Calculated properties

DFT-r2SCAN run on Ca2Ni (I4/mcm), fixed Ca2Rh cell finished: ρλ along the c-axis = 18.46 10⁻¹⁶ Ω m²
DFT-PBEsol run on CaPdPtGa2 (I-4m2), fixed CaPdCuGa2 cell finished: ρλ along the c-axis = 15.07 10⁻¹⁶ Ω m²
DFT-r2SCAN run on LaCu2SiAs (I4mm) finished: ρλ along the c-axis = 44.57 10⁻¹⁶ Ω m²
DFT-PBEsol run on Sc2ZnAl3 (R-3m) finished: ρλ along the c-axis = 9.950 10⁻¹⁶ Ω m², Poisson's ratio νH in the Hill approximation = 0.199, longitudinal sound speed in the polycrystalline material = 7.003 km/s, transverse elastic wave velocity in the polycrystal = 4.292 km/s, elastic Debye temperature θD = 545.3 K
DFT-r2SCAN run on LuNi2B2C (I4/mmm), under uniaxial strain of +0.5% in the [001] direction finished: ρλ along the c-axis = 9.367 10⁻¹⁶ Ω m², total energy per atom referenced to zero strain = 0.196 meV per atom, uniaxial stress (tension positive) = 1.386 GPa
DFT-PBEsol run on CV2 (P-3m1) finished: ρλ along the c-axis = 21.86 10⁻¹⁶ Ω m²
DFT-r2SCAN run on Mg3ZnIn2 (P4/mmm) finished: ρλ along the c-axis = 8.711 10⁻¹⁶ Ω m²
DFT-r2SCAN run on SrMg2InSn (I4mm) finished: ρλ along the c-axis = 57.57 10⁻¹⁶ Ω m²